DFT results

CCHCCHCHCC* → CCHCHCCHC* + C* on Ru(0001) by harmonic transition-state theory on rev-vdW-DF2 (remark: this method missed its lab check on barriers) => log10 k_fwd (s⁻¹) at 200 °C 1.5, log10 k_fwd (s⁻¹) at 300 °C 3.5, log10 k_fwd (s⁻¹) at 400 °C 4.9, lg(k_rev/s⁻¹) at 300 °C, site-normalised, unit coverages -2.8